formula, space group, functional, "Λ_50 (r2SCAN+U phonon BTE, 300 K) [nm]", "Γ_4ph/Γ_total of heat-carrying phonons at room temperature (r2SCAN+U, BTE) [%]"
MnSr2SbO6, I4/m, r2SCAN+U, 19.4, 9.7
CaMo2O4, Fd-3m, r2SCAN+U, 61.2, 12.7
NiBiIO6, P-31c, r2SCAN+U, 23.2, 7.7
CoCu2SiO5, C2/m, r2SCAN+U, 63.0, 12.0
CoY3O6, Cmc21, r2SCAN+U, 34.2, 5.5
GaMnBiO5, Pbam, r2SCAN+U, 40.4, 8.4
CoAs2O6, P-31m, r2SCAN+U, 49.7, 4.3
Sr2VO9P2, Cc, r2SCAN+U, 6.8, 14.6